DFT results

CH2C(C)O* dissociation to CHC(C)O* + H* at the (321) surface of molybdenum by harmonic transition-state theory on r2SCAN+rVV10//rev-vdW-DF2 (remark: the same calculation in rev-vdW-DF2 missed its lab check on barriers) → log10 k_f(200 °C) in s⁻¹ 8.9, log10 k_f(300 °C) in s⁻¹ 9.6, log10 k_f(400 °C) in s⁻¹ 10.1, base-10 logarithm of the per-site reverse rate constant in s⁻¹ at 300 °C and unit coverages 3.7